First-principles data

formula; symmetry; system; theory; remark; result
α-alumina; -; defect pair of C substituting for O and an interstitial Cu atom; HSE; "the host may rearrange around C_O–Cu_i(-3); the host may rearrange around Cu_i(-1); a level of C_O–Cu_i may be missing"; binding energy Eb for C(O)′′ + Cu(i)′ → (C(O)-Cu(i))′′′ (energy released on pairing) 0.89 eV
orthorhombic AlSe5Sr2Tb; Cmc21, No. 36; F substituting for Se, 4a (0, 0.5, 0.91), allowed μi giving the lowest defect ΔHf; r²SCAN+rVV10 with HSE06 band edges; -; midgap formation energy 0.44 eV
Y4GeN3; P63/mmc; (21-30) surface, ending in Ge (out of Y2GeN2) over 2 Y (out of Y4N2), 2 N (out of Y2GeN2), Y2Ge (out of Y2GeN2), Y2N2 (out of Y4N2), Y2N2 (out of Y2GeN2) and Y2GeN2; r²SCAN; -; work function φ 2.27 eV
rhombohedral Sb4Te3; R-3m, No. 166; isolated Mn impurity; r²SCAN+rVV10; "it replaces Sb; with a chemical potential of 0.0 eV for the replaced atom"; dissolution energy from the elemental solute -1.02 eV
orthorhombic GaMgO4Sc; Imma, No. 74; Li substituting for Mg; r²SCAN with HSE06 band edges; further charges may be stable; "acceptor ionization energy (-/0) 1.35 eV; acceptor level (-/0) below Ec 3.43 eV"
Ag3AsS4; Pmn21; -; r²SCAN; -; "As–S nearest-neighbor distance 2.19 Å; Ag–S nearest-neighbor distance 2.51 Å"
tetragonal FMg2N; I41/amd, No. 141; N monovacancy; r²SCAN with HSE06 band edges; further charges may be stable; "number of unpaired electrons in the +3 charge state 0.00; number of unpaired electrons in the +2 charge state 1; number of unpaired electrons in the +1 charge state 0.00"
half-Heusler IrMnSb (1 0 0) surface; F-43m, No. 216; terminated by a half-occupied layer of Ir, with MnSb beneath; r²SCAN; -; "average surface energy of the two slab faces 1.60 J m⁻²; mean tensile surface stress averaged over in-plane directions 1.1 N/m"